First-principles data

trigonal Ge2SbAuTe5 [P3m1, no. 156], aluminum-on-germanium substitution (Al_Ge) (site 1 of 2), on 1 of 8 sublattice sites by rVV10 => substitution energy -0.44 eV
monoclinic AgInSn (010) surface [Cm, no. 8], 8.5 Å thick film by PBE => E_vac − EF 3.91 eV
monoclinic ordered In0.75Ga0.25Se0.75S0.25 [Pm, no. 6] by PBE0@PBE => calculated energy band gap 1.80 eV
tetragonal ordered InP0.5As0.5 [P-4m2, no. 115], neutral arsenic vacancy (V_As), 32 atoms per supercell by HSE06 (remark: doubtful) => net spin magnetisation per cell 1 μB
rhombohedral VNbC2 [R-3m, no. 166] by PBE => heat of formation -0.52 eV per atom
SnGe [P63mc], (10-10) surface, 11.2 Å film, hydrogen-capped by PBEsol => CBM depth below vacuum 3.93 eV
monoclinic ZrSn2GeSi2N8 [Pm, no. 6] by MS2 (remark: doubtful) => harmonic average of the effective mass of holes over crystal directions 5.958 m₀
monoclinic TaNbO5 [Pm, no. 6], nitrogen-on-oxygen substitution (N_O) (next to 2 Ta), on 1 of 20 sublattice sites by r2SCAN (remark: doubtful) => largest local spin magnetic moment μ_spin 0.628 μB